DFT-PBEsol run on V2Ru3Ge2 (R3m, #160), (11-20)-oriented surface, film 10.4 angstroms in thickness finished: γ_surf = 2.31 J/m2
DFT (LDA) run on Pu2Ni2Sn (P4/mbm, #127), (100)-oriented surface, film 3.5 angstroms in thickness (remark: not the ground state; doubtful: it includes the strain energy of another functional's geometry) finished: γ_surf = 1.62 J/m2